Computed values

Q: What does PBEsol + Boltzmann transport with electron-phonon scattering give for purple plague (Al2Au) (#225) (remark: the same calculation in r2SCAN missed its lab check on Hall coefficients for a constant mean free path)?
A: The low-field Hall coefficient R0 at T = 295 K is 1.75 ×10⁻¹⁰ m³/C and the lattice-scattering-limited Hall mobility at 295 K is 30 cm²/Vs.

Q: What does r2SCAN+SOC + Boltzmann transport with a constant mean free path give for L12 Ir3Ti (r2SCAN structure) (remark: the same calculation in r2SCAN missed its lab check)?
A: The low-field Hall coefficient R0 at T = 295 K is 1.48 ×10⁻¹⁰ m³/C.

Q: What does r2SCAN + Boltzmann transport with a constant mean free path give for SnNb2C MAX phase (r2SCAN structure) (remark: this method missed its lab check; a component's sign depends on the scattering that is assumed)?
A: The ordinary low-field Hall coefficient RH for B ∥ a at 295 K (negative for electrons) is -3.45 ×10⁻¹⁰ m³/C, the low-field ordinary Hall coefficient RH at 295 K for B ∥ c is 0.793 ×10⁻¹⁰ m³/C and the orientationally averaged weak-field ordinary Hall coefficient at 295 K is -2.04 ×10⁻¹⁰ m³/C.

Q: What does HSE06 + Boltzmann transport with a constant mean free path give for tetragonal Ir5Mg2B2As (#127) (r2SCAN structure) (remark: the same calculation in r2SCAN missed its lab check; may not be converged; so anisotropic that a polycrystal's value can lie far from the mean)?
A: The ordinary low-field Hall coefficient RH for B ∥ a at 295 K (negative for electrons) is 2.35 ×10⁻¹⁰ m³/C, the low-field ordinary Hall coefficient RH at 295 K for B ∥ c is -4.07 ×10⁻¹⁰ m³/C and the orientationally averaged weak-field ordinary Hall coefficient at 295 K is 0.210 ×10⁻¹⁰ m³/C.